* InPt₄Sn₃Sr₂ (space group P-4m2, No. 115): DFT-r2SCAN L* (CIELAB colour) 83, a* -6, b* value 11, C* (CIELAB color) 12
* Fe₂IrPt₆ (space group Fmmm, No. 69): DFT-r2SCAN mean Bader charge on iron atoms 0.99 e, mean Bader charge on iridium atoms -0.16 e, mean Bader charge on platinum atoms -0.30 e
* C₁₆H₂₈N₂O₁₀PtS₄ (space group P-1, No. 2): r²SCAN + spin-orbit coupling magnitude of the valence-band spin splitting 0.00 meV, α (VB spin splitting) 0.00 eV Å, energy separation of the spin-split conduction bands 0.00 meV, SOC-induced spin-splitting parameter α (conduction band) 0.00 eV Å
* MnSSe₄Zn₄ (space group Imm2, No. 44): DFT-r2SCAN electron m* (∥ a) 0.18 m0, electron m* (∥ b) 0.21 m0, conduction-band effective mass along c 0.21 m0